[PET-OMat-S (machine-learned potential)] MgZnCd6S3Se5 (Cm, no. 8): compression modulus = 49 GPa
[PET-OMAD-S (machine-learned potential)] W3Ta3B2P2 (Amm2): compression modulus = 261 GPa
[r2SCAN] cubic perovskite barium titanate: compression modulus = 182 GPa; vs experiment: bulk modulus 200 GPa (cubic perovskite)
[PBE+D3(BJ)] AlNbN2Br2 (Pm, no. 6): compression modulus = 56 GPa
[PBE+D3(BJ)] In4Se3S (P3m1): compression modulus = 29 GPa
[SevenNet-0 (machine-learned potential)] ScInGa2O6 (Cm): compression modulus = 132 GPa
[rev-vdW-DF2] ordered InCl0.5Br0.5 (Amm2, no. 38): compression modulus = 18 GPa
[PET-OMAD-S (machine-learned potential)] AgInSn (P3m1, no. 156): compression modulus = 59 GPa
[PET-MAD-S 1.6 (machine-learned potential)] Y2ScIn3N6 (Pm, no. 6): compression modulus = 140 GPa
[AM05] InCu2Sb (P-6m2, no. 187): compression modulus = 87 GPa
[SevenNet-0 (machine-learned potential)] Bi3SbSn4O14 (R-3m, no. 166): compression modulus = 154 GPa
[MACE-MPA-0 (machine-learned potential)] VFe2Co (P4/mmm, no. 123): compression modulus = 190 GPa